First-principles data

compound; symmetry; system; functional; remark; electron affinity χ [eV]
Sn4Se5S3; Cm; 2D form, 1L nanosheet; rVV10; doubtful; 5.38
Sn5C4Ge; R3m; (11-20) face, 7.5-Å-thick slab; DFT-LDA; -; 4.26
LiIO3; P63; (10-10) surface, 18.7 Å film; DFT (PBEsol); -; 3.23
Zn5SeTe4; I-4; (100) face, 14.2-Å-thick slab; HSE06@PBE; -; 3.70
MgZnSSe; P3m1; (11-20) face, 8.1-Å-thick slab; PBEsol+D3(BJ); -; 3.68
SnGe; P63mc; (10-10) surface, 11.2 Å film, hydrogen-capped; DFT-LDA; -; 4.16
La3YO6; P3m1; (11-20) face, 7.7-Å-thick slab; DFT (PBE); -; 1.16
AlH3; Pnnm; (010) surface, 3.7 Å film; DFT (PBEsol); -; 3.02